With ωB97M-V/SMD//B3LYP-D4 with 12 explicit outer waters and a learned potential's vibrations, we obtain for the aqueous conversion of C10H17N2O8⁺ (singlet, protonated at amine N ×2 and carboxyl O ×3) to C10H17N2O8⁺ (singlet, closed by a hydrogen bond from an acidic OH to another of its oxygens, protonated at amine N and carboxyl O ×4) (ligand, in any protonation state: ethylenediaminetetraacetate) (remark: not checked against measurements; unsure by about 10 kJ/mol) a standard Gibbs energy change at 25 °C of 9.0 kJ/mol.
With PBE0-D3(BJ)/SMD//B3LYP-D4 with no outer waters, we obtain for the aqueous conversion of [In(C4H5O6)(H2O)5]²⁺ (octahedral, singlet, ligand bound by 1 carboxyl O, protonated at alcohol O ×2 and carboxyl O) to [In(C4H5O6)(H2O)6]²⁺ (capped trigonal prismatic, singlet, ligand bound by 1 carboxyl O, protonated at alcohol O ×2 and carboxyl O) (balanced by liquid water; ligand, in any protonation state: L-tartrate) (remark: not checked against measurements) a standard Gibbs energy change at 25 °C of 14.4 kJ/mol.